DFT results

r2SCAN+rVV10 run on InGa4Sb5 (space group R3m, no. 160), evaluated at temperature T = 300 K finished: phonon thermal conductivity along the a axis = 17 W/m-K, lattice thermal conductivity along the b axis = 17 W/m-K, c-axis phonon thermal conductivity kph = 11 W/m-K [lab value: Ga0.8In0.2Sb (alloy, F-43m): thermal conductivity = 0.068 W/(cm K), or 6.8 W/(m K) (polycrystal, 300 K)]
HSE06+SOC run on Mg3V2O8 (space group R-3m), holes finished: thermopower at 600 K for a doping level of 1e+18 cm⁻³ = 822 μV/K, thermopower at 600 K for a doping level of 1e+19 cm⁻³ = 624 μV/K, thermopower at 600 K for a doping level of 1e+20 cm⁻³ = 425 μV/K, thermopower at 600 K for a doping level of 1e+21 cm⁻³ = 227 μV/K